Relaxed structures from a DFT study of the reaction Si-O + H2S → Si-SH + H-O of one molecule with one Si-O bond in amorphous HfSiO4

They can include metastable forms, forms that only their symmetry keeps from distorting, and reference structures, such as a clean host or a free molecule. Many lattices were held, and may come from another functional. Learned potentials proposed many of the starting structures, and made any amorphous part.

A cell of the film with the gas or its products, at a minimum along the reaction's path (2 H, 18 Hf, 72 O, 1 S and 18 Si atoms), relaxed in r2SCAN+rVV10:
111
Lattice="11.5174 -0.1137 0.3405 -0.1137 11.4599 0.1998 0.3405 0.1998 11.2879" pbc="T T T"
O 2.346 0.204 0.169
O 7.931 2.425 0.764
S 3.738 3.245 0.902
O 0.766 8.459 0.999
Hf 1.434 1.653 1.117
O 9.649 8.85 1.079
O 4.757 11.298 1.098
O 8.303 11.258 1.193
Si 8.188 3.905 1.29
O 11.174 0.723 1.371
O 0.637 3.49 1.404
Si 10.809 7.709 1.439
H 3.023 4.185 1.544
O 7.281 7.099 1.944
O 9.569 3.844 2.14
O 2.56 6.337 2.074
O 3.898 9.056 2.129
Hf 7.775 9.221 2.167
Hf 2.122 8.289 2.408
O 7.157 4.3 2.512
Si 4.641 10.448 2.463
Hf 9.909 0.451 2.799
Si 11.024 3.606 2.831
O 1.81 1.242 2.962
O 10.527 7.251 2.98
O 6.163 10.284 3.06
O 8.248 1.466 3.369
Si 3.293 5.896 3.449
O 4.889 6.113 3.463
O 8.669 10.365 3.636
O 3.787 11.203 3.588
Hf 6.844 6.166 3.738
O 1.158 9.525 3.658
O 10.637 2.314 3.816
O 11.342 4.865 3.776
Si 2.839 0.728 4.073
O 7.651 8.105 4.064
O 2.735 4.609 4.199
O 8.839 5.555 4.18
Si 10.369 6.116 4.152
Hf 7.947 3.375 4.253
O 2.731 7.268 4.296
Hf 7.3 0.073 4.57
O 10.951 11.406 4.723
O 3.604 1.949 4.754
Si 0.553 10.396 4.85
O 6.608 4.571 5.039
O 6.692 1.981 5.1
O 1.825 11.345 5.445
O 10.91 6.682 5.542
O 3.989 9.051 5.649
Si 7.59 8.222 5.688
Si 3.165 7.664 5.817
O 5.235 11.409 5.829
O 8.783 0.224 5.94
Hf 10.533 1.683 5.893
O 0.844 2.379 5.931
O 9.287 3.458 5.862
Hf 2.541 3.555 5.873
O 6.726 6.895 5.98
O 6.652 9.545 5.996
Hf 5.062 1.873 6.368
O 4.576 3.827 6.362
O 11.413 9.385 6.371
Si 5.096 9.92 6.432
O 8.919 8.473 6.523
O 4.066 6.572 6.59
O 1.814 7.662 6.706
Hf 5.832 5.261 6.9
O 3.154 1.866 7.229
O 1.981 4.801 7.218
O 11.076 0.274 7.287
Hf 11.317 7.44 7.309
Si 9.12 4.15 7.396
Hf 9.606 10.23 7.383
Hf 1.53 0.81 7.522
O 7.554 4.457 7.648
O 9.944 5.474 7.9
O 6.18 1.819 7.962
O 9.912 2.785 8.034
O 4.812 9.894 7.995
Hf 2.69 6.258 8.354
O 2.293 10.648 8.458
O 4.741 5.39 8.678
O 0.544 6.589 8.714
O 10.528 8.79 8.718
O 0.644 1.918 8.925
O 3.153 8.097 8.977
Si 3.483 9.653 8.972
O 8.566 10.441 9.028
Si 5.974 1.945 9.549
Si 10.699 2.453 9.496
O 4.593 1.178 9.895
O 8.754 7.239 9.932
O 5.783 3.5 9.971
Hf 10.4 5.8 10.003
O 3.051 5.261 10.232
O 7.156 1.156 10.32
O 9.774 1.386 10.28
O 10.746 3.881 10.252
Si 4.769 4.783 10.275
Hf 9.248 9.161 10.309
O 4.016 10.053 10.445
H 2.518 5.178 11.04
O 5.611 5.954 11.055
Si 4.041 11.505 11.144
Si 8.472 1.23 11.241
Hf 7.294 6.892 11.333
O 8.527 5.223 11.413
O 7.513 8.994 11.425
O 10.957 6.716 11.672

A cell of the film after the reaction (2 H, 18 Hf, 72 O, 1 S and 18 Si atoms), relaxed in r2SCAN+rVV10:
111
Lattice="11.5174 -0.1137 0.3405 -0.1137 11.4599 0.1998 0.3405 0.1998 11.2879" pbc="T T T"
O 2.326 0.278 0.115
O 7.917 2.433 0.769
S 3.683 3.386 1.014
O 0.768 8.468 1.024
Hf 1.437 1.691 1.139
H 4.724 2.543 1.116
O 9.657 8.865 1.09
O 4.712 11.339 1.107
O 8.315 11.274 1.21
Si 8.187 3.909 1.301
O 11.182 0.746 1.389
O 0.627 3.515 1.404
Si 10.812 7.719 1.453
O 2.538 6.335 2.042
O 7.285 7.103 1.954
O 3.906 9.06 2.116
O 9.558 3.834 2.166
Hf 7.781 9.221 2.18
Hf 2.136 8.284 2.42
O 7.145 4.295 2.516
Si 4.636 10.456 2.458
Hf 9.91 0.452 2.805
Si 11.023 3.613 2.843
O 1.823 1.223 2.967
O 10.505 7.256 2.987
O 6.164 10.3 3.041
O 8.254 1.468 3.384
Si 3.279 5.843 3.396
O 4.878 6.065 3.421
O 8.668 10.364 3.648
O 3.793 11.189 3.607
Hf 6.824 6.164 3.741
O 1.169 9.512 3.676
O 10.652 2.313 3.824
O 11.329 4.874 3.786
Si 2.843 0.717 4.089
O 7.63 8.108 4.072
O 2.7 4.601 4.204
O 8.822 5.557 4.184
Si 10.352 6.121 4.158
Hf 7.944 3.378 4.263
O 2.757 7.236 4.276
Hf 7.298 0.072 4.581
O 10.954 11.399 4.729
O 3.607 1.943 4.763
Si 0.554 10.389 4.859
O 6.601 4.57 5.047
O 6.684 1.978 5.103
O 10.89 6.687 5.549
O 1.825 11.338 5.458
Si 7.576 8.218 5.697
O 3.987 9.028 5.654
Si 3.17 7.631 5.804
O 5.229 11.405 5.845
O 8.78 0.222 5.949
Hf 10.533 1.681 5.897
O 0.844 2.373 5.939
O 9.286 3.461 5.869
Hf 2.539 3.551 5.877
O 6.71 6.89 5.983
O 6.64 9.542 6.006
Hf 5.061 1.869 6.387
O 4.573 3.819 6.352
O 11.411 9.378 6.378
Si 5.083 9.912 6.44
O 8.904 8.473 6.531
O 4.068 6.554 6.603
O 1.817 7.632 6.694
Hf 5.826 5.248 6.907
O 3.157 1.853 7.238
O 11.074 0.271 7.29
O 1.99 4.776 7.25
Hf 11.323 7.432 7.314
Si 9.125 4.157 7.404
Hf 9.607 10.224 7.387
Hf 1.526 0.808 7.53
O 7.562 4.476 7.657
O 9.957 5.477 7.908
O 6.203 1.887 7.97
O 9.912 2.791 8.042
O 4.797 9.895 8.003
Hf 2.69 6.246 8.374
O 2.274 10.637 8.463
O 4.714 5.33 8.686
O 0.554 6.588 8.724
O 10.538 8.787 8.72
O 0.643 1.923 8.926
O 3.15 8.092 8.983
Si 3.469 9.65 8.981
O 8.581 10.443 9.039
Si 10.702 2.46 9.502
Si 5.988 1.967 9.56
O 4.616 1.171 9.86
O 8.771 7.244 9.937
O 5.799 3.508 10.043
Hf 10.411 5.804 10.014
O 7.161 1.158 10.328
O 9.779 1.393 10.29
O 10.747 3.885 10.262
Si 4.775 4.798 10.305
O 3.069 5.33 10.312
Hf 9.269 9.165 10.317
O 3.987 10.066 10.457
O 5.634 5.989 11.031
Si 4.02 11.534 11.127
Si 8.478 1.237 11.249
H 2.645 5.489 11.176
Hf 7.314 6.906 11.338
O 8.54 5.231 11.428
O 7.531 9.003 11.432
O 10.964 6.733 11.677

A cell of the film after the reaction (2 H, 18 Hf, 72 O, 1 S and 18 Si atoms), relaxed in r2SCAN+rVV10:
111
Lattice="11.5174 -0.1137 0.3405 -0.1137 11.4599 0.1998 0.3405 0.1998 11.2879" pbc="T T T"
O 0.695 8.354 0.91
O 9.623 8.923 1.173
O 8.227 11.155 1.18
O 4.313 11.384 1.244
Hf 1.2 1.523 1.324
O 8.55 2.122 1.307
O 0.98 3.496 1.343
O 11.155 0.283 1.43
Si 10.715 7.709 1.377
Si 8.476 3.789 1.475
O 9.979 4.182 1.899
O 7.499 6.87 1.857
O 3.416 9.109 2.043
Hf 7.695 9.108 2.101
O 2.462 6.203 2.201
Si 4.425 10.282 2.43
Hf 1.874 8.08 2.452
O 5.902 9.697 2.519
Hf 9.622 0.489 2.613
Si 11.294 3.669 2.7
O 7.472 4.048 2.728
O 10.547 6.975 2.811
O 2.154 0.896 2.88
O 5.008 6.167 3.112
O 11.036 2.173 3.368
Si 3.455 5.884 3.426
Hf 6.911 6.111 3.644
O 8.245 10.578 3.622
O 0.977 9.266 3.747
O 11.47 4.763 3.871
O 7.88 8.047 3.913
O 4.087 10.968 3.876
Si 10.395 5.98 4.112
Si 3.002 0.503 4.179
O 8.748 1.59 4.154
O 3.05 4.571 4.243
O 8.877 5.426 4.315
O 3.034 7.253 4.372
O 10.85 11.227 4.571
Hf 7.875 3.456 4.761
Si 0.463 10.285 4.842
O 3.674 1.756 4.913
O 6.264 4.609 4.863
Hf 7.317 0.089 4.957
O 6.536 1.977 5.223
O 10.905 6.75 5.403
O 1.782 11.189 5.407
Hf 10.618 1.513 5.493
Si 7.574 8.29 5.495
O 6.504 9.534 5.617
O 0.909 2.284 5.717
O 6.722 6.915 5.707
Hf 2.574 3.524 5.847
O 9.752 3.357 5.854
Si 3.239 7.64 5.936
O 3.989 9.056 6.076
O 8.675 0.078 6.287
O 8.791 8.607 6.466
O 11.355 9.359 6.451
O 5.485 11.371 6.524
Hf 5.031 1.879 6.642
O 4.527 3.841 6.594
O 1.78 7.599 6.648
O 7.735 4.291 6.822
Hf 5.847 5.345 6.784
O 4.062 6.529 6.817
Si 5.223 9.781 6.86
O 11.016 0.313 7.091
O 1.837 4.817 7.056
Hf 11.286 7.35 7.218
Si 9.283 4.102 7.262
Hf 1.372 0.867 7.45
O 3.108 1.806 7.352
Hf 9.658 10.159 7.548
O 9.957 5.49 7.781
O 6.254 2.137 8.185
O 4.113 10.355 8.235
O 9.588 2.941 8.345
S 6.346 8.637 8.301
Hf 2.431 6.224 8.353
O 1.564 10.578 8.583
O 0.522 2.046 8.741
O 0.463 6.501 8.693
O 10.374 8.452 8.652
O 5.982 5.271 8.759
H 4.564 11.05 8.794
O 2.845 8.137 9.05
Si 2.797 9.714 9.162
H 5.409 8.604 9.263
O 8.976 10.445 9.374
Si 10.635 2.538 9.546
O 3.466 5.146 9.613
Si 5.954 2.002 9.745
O 4.928 0.717 9.806
O 8.581 6.923 9.822
Hf 10.294 5.721 9.897
Si 5.004 4.88 10.005
O 9.859 1.401 10.384
O 5.265 3.309 10.394
O 10.848 3.906 10.374
Hf 9.299 8.825 10.392
O 7.225 1.585 10.648
O 3.25 10.236 10.637
Si 3.902 0.209 10.969
O 2.704 1.251 11.124
O 5.485 5.844 11.224
Si 8.599 1.215 11.346
Hf 7.273 6.61 11.316
O 8.418 4.848 11.447
O 10.654 7.044 11.36
O 7.527 8.732 11.364

A cell of the film with the gas or its products, at a minimum along the reaction's path (2 H, 18 Hf, 72 O, 1 S and 18 Si atoms), relaxed in r2SCAN+rVV10:
111
Lattice="11.5174 -0.1137 0.3405 -0.1137 11.4599 0.1998 0.3405 0.1998 11.2879" pbc="T T T"
O 2.392 0.116 0.308
O 8.512 2.465 0.973
H 3.378 4.156 1.025
O 0.816 8.442 1.008
O 9.71 9.057 1.25
O 4.818 11.267 1.223
Hf 1.43 1.525 1.265
Si 8.466 4.048 1.281
O 8.319 11.361 1.266
O 11.198 0.617 1.444
Si 10.813 7.823 1.421
S 3.915 3.007 1.489
O 0.786 3.405 1.479
O 9.949 4.407 1.812
O 7.394 7.093 1.928
O 2.603 6.34 2.165
O 3.867 9.063 2.228
Hf 7.826 9.239 2.232
O 7.424 4.287 2.522
Hf 2.108 8.269 2.481
Si 4.67 10.413 2.583
Hf 9.74 0.557 2.718
Si 11.092 3.72 2.748
H 3.529 3.298 2.755
O 10.579 7.133 2.873
O 1.862 1.201 3.111
O 6.186 10.207 3.164
O 8.024 1.466 3.413
O 4.996 6.205 3.448
Si 3.407 5.935 3.505
O 10.362 2.467 3.605
Hf 6.963 6.171 3.716
O 1.142 9.573 3.678
O 8.67 10.449 3.718
O 3.875 11.21 3.728
O 11.464 4.839 3.854
Si 10.443 6.084 4.13
O 7.839 8.106 4.074
Si 2.914 0.722 4.217
O 8.923 5.51 4.238
Hf 7.955 3.333 4.348
O 2.964 4.597 4.261
O 2.796 7.251 4.395
O 11.091 0.093 4.502
Hf 7.291 0.083 4.702
Si 0.533 10.486 4.838
O 3.695 1.952 4.873
O 6.57 4.569 4.955
O 6.751 1.997 5.351
O 10.954 6.776 5.474
O 1.841 11.341 5.536
Si 7.694 8.24 5.695
O 4.057 9.033 5.709
O 9.419 3.426 5.823
Hf 10.618 1.674 5.874
O 0.914 2.401 5.896
O 6.813 6.904 5.895
Si 3.201 7.666 5.921
O 8.815 0.238 6.013
Hf 2.607 3.605 5.967
O 6.706 9.528 6.018
O 5.273 11.411 6.042
O 11.356 9.479 6.34
Si 5.156 9.876 6.529
Hf 5.118 1.911 6.569
O 4.621 3.882 6.622
O 8.969 8.482 6.62
O 1.796 7.782 6.73
O 4.042 6.581 6.78
Hf 5.972 5.331 6.89
O 1.873 4.907 7.147
Hf 11.288 7.555 7.24
O 11.114 0.314 7.322
O 3.16 1.922 7.321
Si 9.182 4.088 7.347
O 7.605 4.267 7.491
Hf 9.613 10.29 7.5
Hf 1.577 0.809 7.566
O 9.893 5.467 7.868
O 9.996 2.769 8.004
O 4.882 9.743 8.085
O 6.165 1.855 8.204
Hf 2.448 6.338 8.422
O 2.401 10.696 8.518
O 0.43 6.643 8.679
O 10.597 8.847 8.726
O 5.896 5.943 8.782
O 0.694 1.944 8.954
O 3.056 8.126 9.115
Si 3.533 9.641 9.059
O 8.675 10.452 9.205
Si 10.747 2.481 9.483
O 3.503 5.237 9.702
Si 5.939 2.128 9.766
O 8.647 7.285 9.813
Hf 10.256 5.838 9.918
Si 5.094 5.211 9.99
O 4.609 1.3 10.15
O 5.67 3.685 10.116
O 9.801 1.4 10.233
O 10.733 3.937 10.194
Hf 9.382 9.078 10.399
O 4.134 10.101 10.489
O 7.176 1.531 10.618
Si 8.599 1.351 11.317
O 8.495 5.237 11.316
O 5.538 6.062 11.31
Hf 7.275 6.957 11.311
Si 4.102 11.506 11.272
O 10.735 7.176 11.393
O 7.611 9.026 11.493

A cell of the film with the gas or its products, at a minimum along the reaction's path (2 H, 18 Hf, 72 O, 1 S and 18 Si atoms), relaxed in r2SCAN+rVV10:
111
Lattice="11.5174 -0.1137 0.3405 -0.1137 11.4599 0.1998 0.3405 0.1998 11.2879" pbc="T T T"
O 0.725 8.42 0.943
H 3.601 4.177 1.241
O 9.669 9.039 1.246
O 4.434 11.417 1.205
Hf 1.398 1.594 1.25
O 8.594 2.268 1.299
O 8.283 11.284 1.257
O 0.95 3.534 1.367
Si 10.738 7.801 1.446
O 11.22 0.518 1.476
Si 8.513 3.928 1.488
S 4.055 2.966 1.622
O 10.013 4.31 1.923
O 7.513 7.02 1.934
O 3.455 9.183 2.093
O 2.544 6.275 2.17
Hf 7.739 9.248 2.19
Si 4.462 10.373 2.438
Hf 1.907 8.155 2.478
O 5.937 9.793 2.646
Hf 9.715 0.628 2.688
Si 11.296 3.735 2.749
O 7.506 4.193 2.737
O 2.038 0.917 2.943
H 3.718 3.194 2.91
O 10.583 7.123 2.913
O 5.005 6.33 3.261
O 10.957 2.319 3.513
Si 3.447 5.959 3.464
Hf 6.934 6.253 3.708
O 1.007 9.391 3.746
O 8.289 10.7 3.701
O 4.079 11.123 3.835
O 11.514 4.878 3.877
O 7.864 8.192 4.055
Si 2.983 0.606 4.192
O 8.706 1.685 4.188
Si 10.438 6.076 4.176
O 3.065 4.622 4.256
O 8.897 5.562 4.356
O 2.861 7.258 4.395
O 10.867 11.35 4.641
Hf 7.916 3.572 4.769
O 3.638 1.89 4.895
O 6.306 4.723 4.882
Si 0.489 10.384 4.865
Hf 7.356 0.234 4.986
O 6.558 2.102 5.275
O 10.94 6.782 5.511
O 1.813 11.273 5.464
Hf 10.621 1.608 5.624
Si 7.638 8.348 5.663
O 0.912 2.351 5.802
O 9.784 3.5 5.834
O 3.982 9.105 5.802
Hf 2.553 3.605 5.898
O 6.745 7.016 5.857
Si 3.193 7.693 5.925
O 6.607 9.615 5.949
O 8.73 0.218 6.321
O 5.266 11.49 6.291
O 11.37 9.432 6.45
O 4.538 3.935 6.612
O 8.874 8.608 6.622
Si 5.102 9.922 6.624
Hf 5.043 1.981 6.681
O 1.787 7.724 6.732
Hf 5.861 5.413 6.8
O 4.075 6.63 6.793
O 7.756 4.328 6.872
O 1.824 4.943 7.055
O 11.11 0.339 7.196
Si 9.317 4.149 7.294
Hf 11.297 7.473 7.301
O 3.111 1.996 7.354
Hf 1.527 0.842 7.484
Hf 9.683 10.267 7.604
O 9.918 5.532 7.903
O 6.358 2.202 8.142
O 9.765 2.884 8.226
O 4.852 9.692 8.184
Hf 2.437 6.3 8.408
O 2.341 10.673 8.372
O 0.623 1.974 8.83
O 6.062 5.611 8.756
O 0.453 6.585 8.761
O 10.537 8.698 8.768
Si 3.41 9.628 9.046
O 2.974 8.1 9.098
O 8.809 10.479 9.349
Si 10.726 2.524 9.528
O 3.549 5.206 9.607
Si 6.052 2.132 9.717
O 4.923 0.991 9.805
O 8.629 7.121 9.854
Si 5.112 5.092 9.975
Hf 10.29 5.78 9.988
O 5.511 3.544 10.279
O 10.854 3.931 10.316
O 9.888 1.433 10.378
Hf 9.348 8.972 10.453
O 3.773 10.131 10.54
O 7.285 1.67 10.652
Si 4.062 0.175 10.89
O 2.655 0.921 11.06
O 5.534 6.017 11.246
Si 8.649 1.323 11.383
Hf 7.316 6.802 11.361
O 7.574 8.887 11.449
O 8.491 5.025 11.46
O 10.647 7.106 11.462

A cell of the film after the reaction (2 H, 18 Hf, 72 O, 1 S and 18 Si atoms), relaxed in r2SCAN+rVV10:
111
Lattice="11.5174 -0.1137 0.3405 -0.1137 11.4599 0.1998 0.3405 0.1998 11.2879" pbc="T T T"
S 5 4.766 0.788
O 8.512 2.428 1.035
H 3.971 5.625 1.018
O 0.826 8.323 1.084
Hf 1.376 1.507 1.209
O 4.631 11.192 1.242
Si 8.469 4.018 1.321
O 9.738 9.022 1.336
O 8.368 11.335 1.319
O 11.258 0.431 1.469
O 0.831 3.375 1.491
Si 10.802 7.76 1.468
O 9.966 4.342 1.852
O 7.247 7.059 1.994
O 2.625 6.245 2.245
O 3.847 8.968 2.295
Hf 7.824 9.128 2.306
O 7.446 4.229 2.595
Hf 2.099 8.165 2.576
Si 4.644 10.332 2.61
Hf 9.775 0.432 2.764
Si 11.121 3.661 2.781
O 10.517 7.051 2.899
O 2.021 1.099 2.977
O 6.187 10.165 3.13
O 8.14 1.383 3.524
O 10.487 2.362 3.616
Si 3.388 5.825 3.614
O 4.971 6.118 3.579
O 1.12 9.478 3.728
Hf 6.941 6.111 3.8
O 8.662 10.358 3.781
O 3.924 11.091 3.825
O 11.463 4.788 3.887
Si 2.941 0.648 4.21
Si 10.421 6.018 4.171
O 7.757 8.034 4.196
O 2.929 4.483 4.322
O 8.903 5.45 4.304
Hf 7.904 3.27 4.394
O 11.096 0.006 4.531
O 2.776 7.147 4.487
O 3.684 1.87 4.912
Si 0.53 10.402 4.891
Hf 7.168 11.446 4.946
O 6.553 4.507 5.064
O 6.62 1.897 5.231
O 10.944 6.73 5.495
O 1.831 11.293 5.517
O 9.381 3.342 5.85
Si 7.651 8.152 5.826
O 4.037 8.921 5.828
Hf 10.599 1.599 5.883
O 0.903 2.307 5.926
Hf 2.601 3.504 6.013
Si 3.177 7.557 6.024
O 8.785 0.163 6.066
O 6.8 6.808 6.064
O 5.247 11.299 6.147
O 6.665 9.43 6.191
O 11.356 9.419 6.407
Hf 5.108 1.806 6.584
O 4.607 3.785 6.708
O 8.969 8.412 6.686
Si 5.101 9.785 6.684
O 1.75 7.663 6.788
O 4.017 6.478 6.901
Hf 5.941 5.23 7.033
O 1.798 4.821 7.137
Hf 11.235 7.469 7.289
O 11.082 0.264 7.354
O 3.176 1.801 7.37
Si 9.172 4.032 7.375
Hf 1.534 0.764 7.594
O 7.6 4.197 7.567
Hf 9.6 10.226 7.573
O 9.848 5.436 7.881
O 6.459 1.676 8.011
O 9.997 2.731 8.036
O 4.713 9.665 8.23
Hf 2.334 6.197 8.478
O 2.22 10.58 8.542
O 0.345 6.547 8.725
O 10.564 8.761 8.777
O 0.712 1.957 8.958
O 5.798 5.541 9.039
Si 3.309 9.518 9.132
O 2.883 7.993 9.173
O 8.705 10.423 9.292
Si 10.762 2.472 9.508
Si 6.085 1.735 9.56
O 3.3 4.971 9.723
O 5.073 0.505 9.759
O 5.261 3.091 9.872
O 8.54 7.267 9.878
Si 4.847 4.648 10.004
Hf 10.133 5.803 9.971
O 10.703 3.921 10.223
O 9.891 1.365 10.306
Hf 9.383 9.014 10.482
O 7.287 1.522 10.599
O 3.651 9.932 10.689
O 5.355 7.727 10.89
H 4.784 8.5 11.016
O 2.933 0.931 11.188
Si 4.079 11.426 11.172
Hf 7.07 7.012 11.316
Si 8.672 1.318 11.366
O 8.462 5.19 11.362
O 10.693 7.168 11.409
O 7.677 9.027 11.605

A cell of the film after the reaction (2 H, 18 Hf, 72 O, 1 S and 18 Si atoms), relaxed in r2SCAN+rVV10:
111
Lattice="11.572 0.3556 0.354 0.3579 11.0321 -0.2844 0.3497 -0.2862 11.2527" pbc="T T T"
Hf 0.937 9.635 -0.026
O 1.368 0.488 0.137
H 6.458 10.07 0.113
O 10.788 6.251 0.227
Hf 3.514 0.604 0.348
Si 7.193 7.213 0.3
O 3.469 9.618 0.309
O 8.214 0.355 0.47
O 10.478 9.411 0.465
O 5.775 7.935 0.703
Si 6.964 1.447 0.786
O 11.48 3.94 0.904
O 2.717 4.334 1.016
Si 9.663 10.703 1.128
S 6.082 10.691 1.244
O 10.645 0.617 1.591
Si 11.093 5.405 1.595
Hf 0.406 1.651 1.803
O 7.898 6.996 1.753
O 2.563 1.685 1.86
O 1.35 9.217 1.863
O 0.777 5.745 2.013
O 7.128 2.046 2.305
Si 2.254 5.162 2.303
O 7.285 4.604 2.354
O 9.823 5.395 2.549
O 8.999 10.305 2.535
Si 8.271 5.798 2.751
O 4.982 3.47 2.853
O 3.334 6.206 2.92
Si 6.585 3.355 3.085
Si 0.91 9.834 3.269
Hf 3.507 2.38 3.427
O 0.667 0.446 3.524
O 11.331 3.284 3.463
O 2.15 4.094 3.544
O 4.368 0.626 3.734
O 11.038 9.587 3.966
Si 9.508 10.092 4.063
O 8.145 6.044 4.346
Si 3.313 6.27 4.554
O 1.769 9.614 4.638
O 6.863 3.366 4.674
O 8.721 8.835 4.719
Hf 0.493 3.506 4.829
O 1.803 6.705 5.006
O 2.261 2.211 5.075
O 4.162 7.59 5.085
O 9.085 0.421 5.193
Si 4.618 0.38 5.305
O 6.32 10.597 5.414
O 4.092 5.153 5.501
O 3.686 10.717 5.671
O 4.783 1.979 5.844
O 10.838 5.35 5.804
Hf 1.322 0.5 5.981
Hf 8.749 5.412 6.061
O 11.37 2.316 6.219
Si 8.375 8.394 6.237
Hf 2.657 8.619 6.194
O 6.865 7.816 6.351
O 8.785 3.44 6.495
O 1.563 4.389 6.544
Hf 6.565 3.095 6.624
Hf 0.518 6.233 6.618
Hf 3.23 3.228 6.719
Hf 5.272 6.735 6.661
O 0.609 8.291 6.739
Hf 9.542 1.508 6.823
O 9.35 7.217 6.821
Si 7.138 10.809 6.806
O 7.348 1.282 7.025
O 6.809 5.257 7.002
O 11.354 11.13 7.049
O 8.382 9.809 7.054
O 2.476 6.871 7.437
O 4.394 8.671 7.422
O 1.967 10.199 7.359
O 2.311 1.661 7.523
O 4.875 3.625 7.746
O 6.131 10.653 8.047
Si 11.768 9.931 8.139
O 4.735 6.21 8.516
Si 4.976 9.662 8.568
O 9.291 1.613 8.8
O 7.278 3.311 8.752
O 10.557 9.036 8.841
O 11.533 6.13 8.896
Hf 6.048 4.832 9.236
Hf 1.715 0.715 9.266
O 0.445 2.186 9.291
Hf 2.714 6.414 9.347
O 0.691 10.225 9.299
O 3.941 10.694 9.296
Si 8.57 2.767 9.642
O 5.527 8.678 9.728
O 9.595 4.027 9.831
O 2.264 4.472 9.775
Hf 11.49 4.335 10.093
O 1.318 7.675 10.085
Hf 10.591 7.683 10.225
O 3.086 2.025 10.44
O 4.84 3.933 10.47
O 7.121 5.665 10.63
Si 3.301 3.591 10.739
O 8.67 7.689 10.66
H 5.598 2.39 10.892
O 3.849 6.858 10.885
O 7.952 2.353 11.07
Si 4.827 8.115 11.116
O 5.667 1.518 11.349

A cell of the film with the gas or its products, at a minimum along the reaction's path (2 H, 18 Hf, 72 O, 1 S and 18 Si atoms), relaxed in r2SCAN+rVV10:
111
Lattice="11.2157 -0.1662 -0.1465 -0.1664 11.2739 -0.4924 -0.1392 -0.4889 11.7162" pbc="T T T"
O 2.482 9.515 -0.449
O -0.017 6.457 -0.171
O 7.029 9.035 -0.155
Si 8.093 10.34 -0.213
O 8.448 6.735 -0.002
Si 9.217 3.038 0.101
Si 2.268 2.175 0.187
O 1.16 3.32 0.25
Hf 6.151 7.175 0.326
O 9.615 10.291 0.297
O 5.741 5.025 0.379
O 7.675 3.459 0.462
Hf 0.221 4.858 0.938
O 7.549 0.323 0.959
O 4.638 8.088 1.034
O 0.945 8.413 1.058
Hf 2.951 9.061 1.461
O 9.968 2.969 1.56
Si 8.728 6.784 1.593
Hf 10.784 9.5 1.639
O 2.574 1.774 1.745
Hf 5.796 0.602 1.779
O 3.828 10.9 1.783
O 5.747 2.494 2.041
O 9.861 5.641 2.034
O 9.339 8.185 2.039
O 1.599 5.655 2.092
O 7.211 6.376 2.097
O 1.385 10.703 2.154
Hf 6.29 4.335 2.389
Si 2.728 0.566 2.773
O 2.772 7.956 3.091
Si 1.912 6.642 3.329
O 4.75 4.716 3.457
O 6.251 -0.024 3.616
Hf 9.827 2.587 3.626
Si 10.39 5.827 3.625
O 10.514 10.039 3.568
O 0.398 7.107 3.822
O 7.622 4.038 3.908
O 0.084 1.63 4.024
O 8.498 1.207 4.061
O 10.723 4.356 4.074
O 2.798 0.872 4.336
O 9.301 6.77 4.261
O 2.546 5.776 4.527
Si 7.092 0.748 4.736
Si 4.039 5.253 4.796
Hf 10.204 8.516 4.856
Hf 1.046 0.185 5.032
O 8.365 9.144 5.069
O 6.4 2.147 5.22
O 4.996 6.492 5.249
O 1.119 9.48 5.238
Si 7.308 3.453 5.432
H 7.442 6.798 5.407
O 5.715 8.981 5.698
O 8.903 3.218 5.917
H 8.815 5.542 5.942
O 3.874 4.158 5.965
Si 7.173 9.673 5.988
O 7.204 -0.035 6.162
Si 4.919 7.717 6.281
S 8.209 6.591 6.49
O 6.615 4.292 6.599
O 0.591 6.775 6.639
O 1.002 0.976 6.787
O 3.414 7.92 6.813
O 10.519 8.802 6.876
Hf 1.461 8.63 6.983
O -0.078 4.148 7.222
Si 9.618 3.468 7.399
Si 3.488 4.173 7.53
O 7.52 9.297 7.556
Si 0.672 5.539 7.666
O 5.698 7.229 7.663
O 2.319 5.326 7.852
O 3.01 2.768 8.034
O 1.866 10.386 7.984
O 9.361 2.093 8.205
O 8.914 4.692 8.23
Hf 6.735 5.416 8.234
O 4.647 4.945 8.399
Hf 1.902 1.201 8.506
Hf 9.466 9.13 8.545
Hf 3.703 6.831 9.041
O 1.988 8.097 8.955
O 10.278 -0.317 9.054
O 0.103 5.925 9.129
O 8.012 7.049 9.138
O 3.924 0.611 9.267
Hf 6.507 8.459 9.321
O 4.531 8.879 9.322
Si 10.16 1.256 9.366
O 0.413 2.072 9.46
Hf 2.941 10.093 9.695
O 10.396 7.961 9.867
O 7.942 9.876 9.867
O 7.193 4.46 9.965
Hf 9.465 5.745 10.022
O 5.588 6.67 10.084
O 5.829 2.284 10.34
Si 4.543 1.338 10.579
O 2.734 6.293 10.615
Hf 1.039 7.393 10.706
O 9.324 1.338 10.791
O 1.877 0.383 10.954
Si 6.456 3.577 11.066
O 9.696 3.857 11.076
O 3.479 2.358 11.273
O 4.749 0.02 11.541
